| Compound | Case | Functional | Result |
|---|---|---|---|
| c-[C(CHCH)CHCHCHCHCH]* + O* → c-[C(CHC)CHCHCHCHCH]* + OH* on Mo(111) | - | rev-vdW-DF2 | C-H bond length in the transition state (breaking bond) 1.46 angstrom; H-O bond length in the transition state (forming bond) 1.23 angstrom; absolute value of the transition-state imaginary frequency, frozen slab 1371 cm-1; net atomic Bader charges summed over the adsorbate in the transition state -2.60 e; ZPVE correction to the forward barrier height -0.11 eV |
| the reaction PhEt* → cyclo[C(CHCH3)CHCHCHCHCH]* + H* on Ru(10-11) | PhEt: ethylbenzene | rev-vdW-DF2 | C-H bond length in the transition state (breaking bond) 1.44 angstrom; absolute value of the transition-state imaginary frequency, frozen slab 720 cm-1; net atomic Bader charges summed over the adsorbate in the transition state -0.59 e; ZPVE correction to the forward barrier height -0.11 eV |